[r2SCAN] BaSnBi2 [Cmcm, No. 63]: lattice parameter along the a axis = 4.895 Å, unit cell dimension b = 12.58 Å, unit cell dimension c = 9.168 Å, density ρ = 7.930 g/cc, mean NN distance = 3.304 Å